{"formula": "amorphous InGaZnO_x (In/Ga/Zn molar ratio 2/3/1)", "case": "O atom (bonded to 2 In and 1 Ga; 2.78 Å from the defect) at an O vacancy holding two H (charge +2; as one H on metal and a hydroxyl; the missing O was bonded to 1 In, 2 Ga and 1 Zn; nearest metals Ga at 1.8 Å, Ga at 2.3 Å, In at 2.4 Å, Zn at 2.8 Å and Ga at 3.4 Å)", "xc": "HSE06 on r²SCAN geometries", "remark": "such values missed their lab check; a learned potential made the glass", "oxygen-17 quadrupolar coupling C_Q [MHz]": 5.09}
{"formula": "AlN(0001) surface with spectator H adatoms away from the reaction site", "case": "reaction InCH3(g) + NH2* → NH(InH(CH3))* (insertion in a surface bond) at a surface Al atom, θ(H) = 3/4, H adsorbed on a neighbouring Al atom, in-plane cell area 1.00 nm²", "xc": "r²SCAN+rVV10", "remark": "the surface rearranged as it relaxed", "change in activation energy on including ZPE, with the adsorbed state as the initial state [eV]": -0.19, "ZPE(TS) − ZPE(separated reactants) [eV]": -0.11, "ZPE correction to the adsorption energy of the unreacted adsorbed state [eV]": 0.08, "difference in zero-point energy between the product and the separated reactants (product minus reactants) [eV]": -0.05}
{"formula": "reactant complex of the gas-phase oxidative addition Mo(EtCp)2 + Si2H6 → Mo(EtCp)2(SiH3)2", "case": "triplet state", "xc": "PBE0-D3(BJ)//ωB97X-D3(BJ)", "remark": "not checked against measurements", "H − H(separated reactants) at 298 K [kJ/mol]": -11.6}
{"formula": "ZrSSe/HfSe2 van der Waals bilayer midway between AbC AbC and AbC BcA stacking, upper ZrSSe layer with S facing HfSe2, Se facing vacuum and Zr in between", "case": "bottom-up stacking notation, uppercase anions, strained into a commensurate 1×1 cell", "xc": "rev-vdW-DF2", "remark": "not checked against measurements; sensitive to the choice of valence shells", "relative energy with respect to AbC AbC stacking [meV per unit cell]": 29.27, "d_int (distance between the layers' facing atomic planes) [Å]": 3.130}
{"formula": "hydrogen interstitial near the interface between orthorhombic HfO2(100) and amorphous SiO2", "case": "depth of 6.4 Å in amorphous SiO2 from interface 1, 1 O neighbor(s) in charge state +1, 1 Si neighbor(s) in charge state -1", "xc": "hybrid DFT (HSE06)", "remark": "one site in one model", "total spin magnetisation in charge state +1 [μ_B]": 0.00, "shortest bond length of the H atom, to O, charge state +1 [Å]": 1.049, "IAO-based partial atomic charge on H at total charge +1 [e]": 0.40}
{"formula": "aqueous conversion of [Sb(C2H4NO2)2(OH)(H2O)] (distorted pentagonal pyramidal, singlet, ligand bound by 2 amine N and 2 carboxyl O) to [Sb(C2H4NO2)2(OH)] (square pyramidal, singlet, ligand bound by 2 amine N and 2 carboxyl O)", "case": "balanced by liquid water; ligand, in any protonation state: glycinate", "xc": "r²SCAN-D4/SMD//B3LYP-D4 with no outer waters", "remark": "not checked against measurements", "ΔG⦵ at 25 °C [kJ/mol]": -5.1}
{"formula": "NbN", "sg": "P-6m2", "case": "Sb migration by the vacancy mechanism, on Nb's site, paired with a vacancy of Nb", "xc": "DFT (r2SCAN)", "remark": "this method missed its lab check", "diffusion activation energy at constant vacancy concentration [eV]": 2.74}
{"formula": "GaAs", "sg": "F-43m", "case": "Mn on Ga's site at the Ga core of the perfect 60° dislocation, Burgers vector 1/2⟨110⟩, line along ⟨110⟩, glide plane (111), core structure: glide set, with a 5/7 ring and a single period, one defect per 16.0 Å of line", "xc": "dielectric-dependent r²SCAN hybrid on r²SCAN geometries", "remark": "the same calculation in r2SCAN missed its lab check in Si; includes the potential of a charged line, which depends on the cell", "defect–dislocation interaction energy at defect charge q = -1, with attraction counted as positive [eV]": 0.62}
{"formula": "the aqueous cleavage of the Al-As bond of AlCl2(H2O)-AsH2 (a cluster model of AlAs) by HBr", "case": "3 further explicit waters, etchant at 1 mol/L, its parts already together, direct path with no adduct", "xc": "r²SCAN-D4/SMD//B3LYP-D4", "remark": "this method missed its lab check; includes the metal's uptake of water; the metal may hold too few waters", "Gibbs energy change ΔG for forming the prereaction complex from the separated reactants at 25 °C [kJ/mol]": 4.7, "TS1 Gibbs energy minus the sum of the isolated reactant Gibbs energies (H transfer, T = 25 °C) [kJ/mol]": 12.6, "Gibbs free energy of the intermediate (bond intact, no new ligand other than water on the metal) relative to the separated reactants at 25 °C [kJ/mol]": -73.9, "free-energy barrier height of TS2 vs. free reactants (Al–Br made, Al–As broken), 25 °C [kJ/mol]": -34.8, "Gibbs free energy of the product complex relative to the separated reactants at 25 °C [kJ/mol]": -65.9}
{"formula": "aqueous cleavage of the Si-O bond of Si(OH)F2-OH by two HF", "case": "3 extra explicit H2O, [preassociated etchant] = 1 M, associative mechanism", "xc": "LC-ωPBE-D3(BJ)/SMD//B3LYP-D4", "remark": "this method missed its lab check; the change with temperature is unreliable", "lg(k/s⁻¹) per bond from Eyring theory at 80 °C and c(preassociated etchant) = 1 mol/L": 4.7}
{"formula": "the reactant complex of the gas-phase ligand exchange Rh(hfac)(CO)2 + AlCl3 → RhCl(CO)2 + Al(hfac)Cl2", "case": "singlet; hfac: hexafluoroacetylacetonate", "xc": "ωB97X-D3(BJ)", "Al-O internuclear distance for the bond formed in going from reactants to products [Å]": 1.89, "aluminum-oxygen bond order from Mayer analysis for the bond that the reaction forms": 0.53}
{"formula": "Ru(CH3CH(CH2)CH3)Cl(CO)3(ad) → RuCl(CO)3(ad) + CH3CH(CH2)CH3(ad) on RuAl(110) (Al/Ru termination)", "xc": "harmonic transition-state theory on RPBE//rev-vdW-DF2", "remark": "a ligand is bound by another atom than usual; only an estimate, as no saddle converged", "log10 of the forward rate constant in s⁻¹ at 200 °C": -7.2, "log10 of the forward rate constant in s⁻¹ at 300 °C": -3.7, "log10 of the forward rate constant in s⁻¹ at 400 °C": -1.2}